Calculated properties

compound, symmetry, theory, reflectance (450 nm) [%], reflectance (550 nm) [%], reflectance (633 nm) [%], reflectance (650 nm) [%]
SrCu2, C2/m, r2SCAN, 50, 57, 63, 64
Mg3TaIr4, #123, r2SCAN, 51, 56, 50, 50